Simulation summary

TaN(100) (cubic, clean, distorted), surface N atom (bonded to 4 Ta, and to Al of the adsorbate; 0.2 Å above the adsorbate-free surface's top heavy atom) beside intact adsorbed AlEt3, coverage 0.65 per nm² by r2SCAN+rVV10 (remark: the thin slab distorts; the surface is metastable, as it has a lower form) -> smallest bond length d(N–Ta) 2.15 angstrom, longest N–Ta bond length 2.29 angstrom, N–Al bond length to the adsorbate 1.89 angstrom